Computed values

V2Co3Ni intermetallic in Cmmm, no. 65, under 10 GPa
functional: DFT-r2SCAN
density of electronic states g(E) within roughly 0.2 eV on either side of the Fermi level: 1.079 states/eV per atom

GaAl2N2As in I-4m2, no. 119
functional: MS1
density of electronic states g(E) within roughly 0.2 eV on either side of the Fermi level: 0.103 states/eV per atom

MgTaNi2 intermetallic in P4/mmm, no. 123, same cell size and shape as MgTaRh2
functional: DFT (LDA)
density of electronic states g(E) within roughly 0.2 eV on either side of the Fermi level: 0.755 states/eV per atom
Fermi velocity averaged over the Fermi surface: 3.458 10⁵ m/s

Co2TiSi2 in I4/mmm, on the lattice of Co2HfSi2
functional: AM05
density of electronic states g(E) within roughly 0.2 eV on either side of the Fermi level: 0.609 states/eV per atom